Calculated properties

## ordered Zr0.5Ti0.5B2 (space group P6/mmm, No. 191), (11-20) surface, 9.3 Å slab
DFT-LDA results
work function Φ: 4.48 eV

## HfNiPd (space group I4mm, No. 107), (110) surface, 4.6 Å slab
DFT (PBEsol) results
work function Φ: 4.17 eV

## C2NbSc (space group P63/mmc, No. 194), (11-20) surface, 8.0 Å slab
DFT (r2SCAN) results
work function Φ: 3.51 eV

## Ag2Al2La (space group I4/mmm, No. 139), (100) surface, 6.7 Å slab
hybrid DFT (HSE06) results
work function Φ: 3.61 eV

## FeHf2PtSb2 (space group I-42d, No. 122), (110) surface, 8.8 Å slab
DFT (PBEsol) results
work function Φ: 4.14 eV

## ordered Zr0.5Ti0.5Si2 (space group Pmma, No. 51), (100) surface, 5.4 Å slab
DFT (PBEsol) results
work function Φ: 4.38 eV

## HfSc5Zn6 (space group Cmmm, No. 65), (010) surface, 20.9 Å slab
hybrid DFT (HSE06) results
work function Φ: 3.86 eV

## full-Heusler HfPd2Sn, (110) surface, 9.2 Å slab
optB88-vdW results
work function Φ: 4.43 eV